According to PET-OMAD-S (machine-learned potential), MgHfAg2 (space group Fm-3m) has a bulk modulus of 100 GPa.
According to PBEsol, Nb₅Mn₂ (space group R-3m) has a bulk modulus of 205 GPa.
At the PET-OMat-S (machine-learned potential) level, InGa3PSb3 (space group P3m1) shows a bulk modulus of 44 GPa.
According to PET-MAD-S 1.6 (machine-learned potential), AgRb₃I₂ (space group Immm) has a bulk modulus of 9 GPa.
According to HSE06, MgCaBa (space group P4/nmm) has a bulk modulus of 15 GPa.
At the r2SCAN level, InTl₃Ba₄Sb₄ (space group Cm) shows a bulk modulus of 29 GPa.
At the rVV10 level, Ge₂S₃Se (space group Pm) shows a bulk modulus of 39 GPa.
At the PBEsol level, GaInMg₄Sb₂N₈ (space group Pm) shows a bulk modulus of 131 GPa.
According to PBEsol, CuZrMg₂ (space group P4/mmm) has a bulk modulus of 72 GPa.
At the PBEsol level, Ca₄GeP (space group P4/mmm) shows a bulk modulus of 43 GPa.
According to PET-OMAD-S (machine-learned potential), InCdAsS (space group R3m) has a bulk modulus of 56 GPa.
At the PBEsol level, Co₂Ru₃Nb (space group P-6m2) shows a bulk modulus of 269 GPa.
At the PET-OMAD-S (machine-learned potential) level, Mg₂Li₂Sr₃P₄ (space group P-3m1) shows a bulk modulus of 48 GPa.
According to MACE-MPA-0 (machine-learned potential), MgNb2O6 (space group C2/m) has a bulk modulus of 101 GPa.
At the PBEsol level, Ag2CdSiS3Se (space group Cm) shows a bulk modulus of 64 GPa.
According to PET-OMat-S+D3(BJ) (machine-learned potential), TaCa₂N₃ (space group C2/c) has a bulk modulus of 126 GPa.